[harmonic transition-state theory on rev-vdW-DF2] cyclo[C(CHCH2)CHCHCHCH](ads) + O(ads) → cyclo[C(CHCH)CHCHCHCH](ads) + OH(ads) on Ir(211) (remark: this method missed its lab check on barriers): log10 k_fwd (s⁻¹ per site, unit coverages) at 200 °C = -1.8, log10 k_fwd (s⁻¹ per site, unit coverages) at 300 °C = 0.7, log10 k_fwd (s⁻¹ per site, unit coverages) at 400 °C = 2.5, log10 of the reverse rate constant in s⁻¹ at 300 °C, per site at unit coverages = 3.8
[harmonic transition-state theory on RPBE//rev-vdW-DF2] the reaction Ta(NH)F3* → Ta(NH)F2* + F* on N-terminated ε-TaN(10-11) (remark: an earlier saddle may be higher): log10 of the forward rate coefficient in s⁻¹ at 200 °C = 6.8, log10 of the forward rate coefficient in s⁻¹ at 300 °C = 7.9, log10 of the forward rate coefficient in s⁻¹ at 400 °C = 8.7, log10 of the reverse rate constant in s⁻¹ at 300 °C, per site at unit coverages = 3.3
[harmonic transition-state theory on rev-vdW-DF2] reaction Al(Me-amd)* → Al* + Me-amd* on Ru(0001), Me-amd: N,N'-dimethylacetamidinate (remark: this method missed its lab check on barriers): log10 of the forward rate coefficient in s⁻¹ at 200 °C = 6.9, log10 of the forward rate coefficient in s⁻¹ at 300 °C = 8.1, log10 of the forward rate coefficient in s⁻¹ at 400 °C = 9.0, log10 of the reverse rate constant in s⁻¹ at 300 °C, per site at unit coverages = 8.6
[harmonic transition-state theory on optB88-vdW//rev-vdW-DF2] splitting of Al(C2H5)3F* into Al(C2H5)2F* + C2H5* on the mixed aluminum/iridium-terminated IrAl(110) surface (remark: the same calculation in rev-vdW-DF2 missed its lab check on barriers; a bond is so stretched that an adsorbate may be little more than its pieces): log10 of the forward rate coefficient in s⁻¹ at 200 °C = 12.4, log10 of the forward rate coefficient in s⁻¹ at 300 °C = 12.7, log10 of the forward rate coefficient in s⁻¹ at 400 °C = 12.9
[harmonic transition-state theory on RPBE//rev-vdW-DF2] reaction Mo(CH2CHCH2)Cp(CO)2* + O* → Mo(CH2CHCH2)(CO)2* + cyclo[CH(O)CHCHCHCH]* on Mo(321) (remark: the barrier may be far too high, as the path may not begin at the reactant's lowest pose; only an estimate, as no saddle converged): log10 k_fwd (s⁻¹ per site, unit coverages) at 200 °C = -28.4, log10 k_fwd (s⁻¹ per site, unit coverages) at 300 °C = -21.0, log10 k_fwd (s⁻¹ per site, unit coverages) at 400 °C = -15.8, log10 of the reverse rate constant in s⁻¹ at 300 °C, per site at unit coverages = -20.6
[harmonic transition-state theory on rev-vdW-DF2] CH3C(C)CH2(a) → CH3C(C)CH(a) + H(a) on CoAl(110)-Al/Co (remark: this method missed its lab check on barriers): log10 of the forward rate coefficient in s⁻¹ at 200 °C = 5.7, log10 of the forward rate coefficient in s⁻¹ at 300 °C = 7.0, log10 of the forward rate coefficient in s⁻¹ at 400 °C = 7.9, log10 of the reverse rate constant in s⁻¹ at 300 °C, per site at unit coverages = 5.2
[harmonic transition-state theory on r2SCAN+rVV10//rev-vdW-DF2] reaction H2* + Cl* → HCl* + H* on Si/Ti-terminated C54-TiSi2(131) (axes a < b < c) (remark: the same calculation in rev-vdW-DF2 missed its lab check on barriers; freeing the products takes more than this barrier; a reactant or product has no intact minimum): log10 k_fwd (s⁻¹ per site, unit coverages) at 200 °C = -4.7, log10 k_fwd (s⁻¹ per site, unit coverages) at 300 °C = -1.9, log10 k_fwd (s⁻¹ per site, unit coverages) at 400 °C = 0.0
[harmonic transition-state theory on optB88-vdW//rev-vdW-DF2] reaction Mo(N(CH3)2)* + H* → Mo* + HN(CH3)2* on Mo/N-terminated β-Mo2N(001) (remark: the same calculation in rev-vdW-DF2 missed its lab check on barriers; the saddle is only one stage's, and another may be higher; DFT didn't follow the whole path): log10 k_fwd (s⁻¹ per site, unit coverages) at 200 °C = -1.3, log10 k_fwd (s⁻¹ per site, unit coverages) at 300 °C = 1.4, log10 k_fwd (s⁻¹ per site, unit coverages) at 400 °C = 3.3, log10 of the reverse rate constant in s⁻¹ at 300 °C, per site at unit coverages = 7.3
[harmonic transition-state theory on optB88-vdW//rev-vdW-DF2] elementary step CH2NH* + * → CHNH* + H* on Cu(111) (remark: the same calculation in rev-vdW-DF2 missed its lab check on barriers): log10 of the forward rate coefficient in s⁻¹ at 200 °C = 0.6, log10 of the forward rate coefficient in s⁻¹ at 300 °C = 2.6, log10 of the forward rate coefficient in s⁻¹ at 400 °C = 4.0, log10 of the reverse rate constant in s⁻¹ at 300 °C, per site at unit coverages = 7.1, log10 of the reaction probability per incident gas molecule at 300 °C = -7.3
[harmonic transition-state theory on optB88-vdW//rev-vdW-DF2] step c-[C(CH2CH3)(SiCl3)CHCHCHCH](ad) → c-[C(CH2CH3)(SiCl2)CHCHCHCH](ad) + Cl(ad) on the Si-terminated (011) facet of IrSi (b < a < c) (remark: the same calculation in rev-vdW-DF2 missed its lab check on barriers): log10 of the forward rate coefficient in s⁻¹ at 200 °C = -10.0, log10 of the forward rate coefficient in s⁻¹ at 300 °C = -6.0, log10 of the forward rate coefficient in s⁻¹ at 400 °C = -3.1, log10 of the reverse rate constant in s⁻¹ at 300 °C, per site at unit coverages = -20.0, log10 of the reaction probability per incident gas molecule at 300 °C = -10.3
[harmonic transition-state theory on optB88-vdW//rev-vdW-DF2] the reaction CH2C(C)CH2* → CH2CC* + CH2* on Al-terminated Al3Ta(110) (remark: the same calculation in rev-vdW-DF2 missed its lab check on barriers): log10 of the forward rate coefficient in s⁻¹ at 200 °C = -1.6, log10 of the forward rate coefficient in s⁻¹ at 300 °C = 1.0, log10 of the forward rate coefficient in s⁻¹ at 400 °C = 2.9, log10 of the reverse rate constant in s⁻¹ at 300 °C, per site at unit coverages = 4.3
[harmonic transition-state theory on rev-vdW-DF2] reaction Ni(cyclo[C(CHCH3)CHCHCHCH])* → Ni* + cyclo[C(CHCH3)CHCHCHCH]* on Ni/Si-terminated NiSi(111) (remark: this method missed its lab check on barriers; the saddle has no imaginary mode on a rigid slab; the surface itself rearranges; the saddle is mainly another motion than the bond's breaking): log10 of the forward rate coefficient in s⁻¹ at 200 °C = 1.8, log10 of the forward rate coefficient in s⁻¹ at 300 °C = 3.7, log10 of the forward rate coefficient in s⁻¹ at 400 °C = 5.0, log10 of the reverse rate constant in s⁻¹ at 300 °C, per site at unit coverages = 7.5
[harmonic transition-state theory on rev-vdW-DF2] reaction AlI* → Al* + I* on Al-terminated γ-TiAl(110) (remark: this method missed its lab check on barriers): log10 of the forward rate coefficient in s⁻¹ at 200 °C = 4.5, log10 of the forward rate coefficient in s⁻¹ at 300 °C = 5.9, log10 of the forward rate coefficient in s⁻¹ at 400 °C = 6.9, log10 of the reverse rate constant in s⁻¹ at 300 °C, per site at unit coverages = 12.1, log10 of the reaction probability per incident gas molecule at 300 °C = 0.0
[harmonic transition-state theory on optB88-vdW//rev-vdW-DF2] conversion of the ring species cyclo[CCHCHCHCH]* to cyclo[CCCHCHCH]* with release of H* onto Al/Ni-terminated NiAl(110) (remark: the same calculation in rev-vdW-DF2 missed its lab check on barriers): log10 of the forward rate coefficient in s⁻¹ at 200 °C = 6.9, log10 of the forward rate coefficient in s⁻¹ at 300 °C = 8.0, log10 of the forward rate coefficient in s⁻¹ at 400 °C = 8.8, log10 of the reverse rate constant in s⁻¹ at 300 °C, per site at unit coverages = 8.1
[harmonic transition-state theory on rev-vdW-DF2] splitting of Al(C2H5)2* into Al(C2H5)* + C2H5* on the mixed aluminum/scandium-terminated Al3Sc(111) surface (remark: this method missed its lab check on barriers): log10 of the forward rate coefficient in s⁻¹ at 200 °C = 3.9, log10 of the forward rate coefficient in s⁻¹ at 300 °C = 5.3, log10 of the forward rate coefficient in s⁻¹ at 400 °C = 6.3, log10 of the reverse rate constant in s⁻¹ at 300 °C, per site at unit coverages = 5.9
[harmonic transition-state theory on optB88-vdW//rev-vdW-DF2] elementary step *CH3NH2 → *CH3NH + *H over Sc/Si-terminated ScSi(010) (lattice parameters ordered c < a < b) (remark: the same calculation in rev-vdW-DF2 missed its lab check on barriers; the program warned about an electronic state): log10 of the forward rate coefficient in s⁻¹ at 200 °C = 3.7, log10 of the forward rate coefficient in s⁻¹ at 300 °C = 5.1, log10 of the forward rate coefficient in s⁻¹ at 400 °C = 6.2